Calculated properties

1. Ho1 S6 Sb2 Tl3 (space group C2/m): r²SCAN+rVV10 Ho–S nearest-neighbor distance 2.73 angstrom, Sb–S nearest-neighbor distance 2.75 angstrom, Tl–S nearest-neighbor distance 3.17 angstrom
2. YScPt (space group P-62m): r2SCAN interband ε2 at 0.5 eV 56, interband ε2 at 0.75 eV 19, interband ε2 at 1 eV 17, interband ε2 at 1.25 eV 25, interband ε2 at 1.5 eV 19, interband ε2 at 2 eV 13
3. SrCuOsO5 (space group C2/c): r2SCAN Os–O nearest-neighbor distance 1.87 angstrom, Cu–O nearest-neighbor distance 1.90 angstrom, Sr–O nearest-neighbor distance 2.50 angstrom
4. B12 Lu1 (space group Fm-3m): r2SCAN R(450 nm) 37 %, R(550 nm) 33 %, R(633 nm) 28 %, R(650 nm) 25 %